Calculated properties

magnesium-doped GaAs with a dopant concentration of 10^16.4 cm⁻³, annealed at 400 °C after growth at 500 °C, an anion share of 0.5 and a hydrogen partial pressure of 10^−1 bar by HSE (33% exact exchange) defect energies in mass action => log10 p (cm^-3) 16.39, dopant supersaturation -0.344 eV
K2CuP in Cmcm, (100) surface by HSE06, with the vacuum from r²SCAN+rVV10 => IP (HSE06, most stable facet) 1.76 eV, depth of the HSE06 conduction band minimum below the vacuum level -0.13 eV
BaScSi in P4/nmm, (001) surface by PBE => electron work function 2.0 eV
InP: the InP(110) surface with 2 O and 2 H added, and 3 In removed, structure eac95d by PBEsol => energy relative to the initial configuration 0.02 eV
Si: silicon with 2 O and 1 Si added, structure cc02be by r2SCAN => energy relative to the initial configuration -0.79 eV
rhodium(III) oxide(II) by evGW0 => calculated bandgap energy 1.6 eV [lab value: Rh2O3 (Rh2O3-I, corundum, R-3c): optical gap = 1.22 eV (indirect, weak transition near 830 nm, reflectance)]
PtBeSi in Pnma, (201) surface by r2SCAN => electron work function 4.6 eV
Si(O)(O)–O–Si dimer capped with F (left) and SH (right) at a strain of +0.5% by PBE => steric and strain contribution to the energy 0.39 eV per dimer